With MACE-MPA-0 (machine-learned potential), we obtain for Sc2HfC2 in Immm a lowest optical phonon at the zone centre (negative if imaginary) of 145.5 cm⁻¹.
Calculations on Al3CuNiPt in P4mm with MACE-MPA-0 (machine-learned potential) yield a lowest optical phonon at the zone centre (negative if imaginary) of 74.17 cm⁻¹.
With DFT-PBEsol, we obtain for TiHf2V in F-43m a lowest optical phonon at the zone centre (negative if imaginary) of -42.77 cm⁻¹.
With hybrid DFT (HSE06), we obtain for Al2InZr in I-4m2 a lowest optical phonon at the zone centre (negative if imaginary) of 131.7 cm⁻¹.
With hybrid DFT (HSE06), we obtain for dihafnium nitride in I41/amd (using the Ti2N cell parameters) a lowest optical phonon at the zone centre (negative if imaginary) of 156.6 cm⁻¹.
Calculations on α′-Ag3In in Pm-3m (+1.12% shear strain between [001] and [110]) with DFT (r2SCAN) yield a lowest optical phonon at the zone centre (negative if imaginary) of 88.92 cm⁻¹.
Calculations on CuNi2Sn in I4/mmm ((001)-plane biaxial strain: +2%) with hybrid DFT (HSE06) (remark: doubtful: it relaxed to a cell whose proportions differ from the given one's by over 8%) yield a lowest optical phonon at the zone centre (negative if imaginary) of 157.2 cm⁻¹.
Calculations on IrSiTa in F-43m (uniaxial strain ∥ [111]: -1.5%) with DFT-PBEsol yield a lowest optical phonon at the zone centre (negative if imaginary) of 202.1 cm⁻¹.